First-principles data

cubic BN, point defect Ni_i, charge state +2, 2 unpaired electrons / PBEsol (remark: rough, as a distortion around the defect is nearly unstable) / Ni–B bond-stretching stiffness for each of the 4 B atoms closest to Ni 20.0 eV/Å² / Ni–N bond-stretching stiffness for each of the 6 N atoms closest to Ni 13.2 eV/Å²